Simulation summary

crystal, symmetry, functional, remark, enthalpy of mixing ΔH_mix from the P4/mmm end members Rb2KTeH and Rb2AgTeH [meV per atom]
Rb4KAgTe2H2, "I4/mmm, no. 139", r2SCAN meta-GGA, doubtful: the cell and its end members may not have kept one structure, -46.54